Calculated properties

chalcopyrite CuAlS₂, interstitial Cu (Cuᵢ) diffusion, ion charge: 1, path: the easiest that leads in all three directions
functional: r²SCAN on a learned potential's paths
migration barrier in all three directions: 0.24 eV

triclinic HfZrO₄ (space group P1̄, no. 2), O vacancy hopping, ion charge: -2, path: the easiest that leads in all three directions
functional: r²SCAN on a learned potential's paths
migration barrier in all three directions: 1.06 eV

La2O(CN2)2 (space group C2/c), La migration by the vacancy mechanism, charge: 3, path: the easiest that leads in all three directions
functional: r²SCAN on a learned potential's paths
migration barrier in all three directions: 2.58 eV

tetragonal NiRh₄ (space group I4/m, no. 87), Rh vacancy hopping, path: the easiest that leads in all three directions
functional: r²SCAN on a learned potential's paths
migration barrier in all three directions: 1.47 eV

triclinic Y₄Zr₃O₁₂ (space group P1̄, no. 2), Y vacancy hopping, ion charge: 3, path: the easiest that leads in all three directions
functional: r²SCAN on a learned potential's paths
migration barrier in all three directions: 3.38 eV

bismuthinite (Bi₂S₃) (space group Pnma, no. 62), S vacancy hopping, ion charge: -2, path: the easiest that leads in all three directions
functional: r²SCAN+rVV10 on a learned potential's paths
migration barrier in all three directions: 0.74 eV

InN, In vacancy hopping, ion charge: 3, path: the easiest that leads in all three directions
functional: r²SCAN on a learned potential's paths
migration barrier in all three directions: 1.63 eV

hexagonal Ni₃N (space group P6₃22, no. 182), interstitial N (Nᵢ) diffusion, path: the easiest that leads in all three directions
functional: r²SCAN on a learned potential's paths
migration barrier in all three directions: 1.61 eV

perovskite LaLuO₃, O vacancy hopping, ion charge: -2, path: the easiest that leads in all three directions
functional: r²SCAN on a learned potential's paths
migration barrier in all three directions: 0.57 eV

orthorhombic BaRhIn₄ (space group Pmma, no. 51), interstitial In (Inᵢ) diffusion, path: the easiest that leads in all three directions
functional: r²SCAN on a learned potential's paths
migration barrier in all three directions: 0.42 eV

hexagonal Sr₅(PO₄)₃F (space group P6₃/m, no. 176), interstitial F (Fᵢ) diffusion, ion charge: -1, path: the easiest that leads in all three directions
functional: r²SCAN on a learned potential's paths
migration barrier in all three directions: 1.88 eV

rhombohedral GaAlO₃ (space group R32, no. 155), Al vacancy hopping, ion charge: 3, path: the easiest that leads in all three directions
functional: r²SCAN on a learned potential's paths
migration barrier in all three directions: 1.99 eV

double perovskite Sr₂FeWO₆, O vacancy hopping, ion charge: -2, path: the easiest that leads in all three directions
functional: r²SCAN+U on a learned potential's paths
migration barrier in all three directions: 1.15 eV

cubic Ba₂ZrTiO₆ (space group Fm3̄m, no. 225), interstitial Ba (Baᵢ) diffusion, ion charge: 2, path: the easiest that leads in all three directions
functional: r²SCAN on a learned potential's paths
migration barrier in all three directions: 1.07 eV

monoclinic BaMo₃O₁₀ (space group P2₁/c, no. 14), Ba vacancy hopping, ion charge: 2, path: the easiest that leads in all three directions
functional: r²SCAN on a learned potential's paths
migration barrier in all three directions: 3.66 eV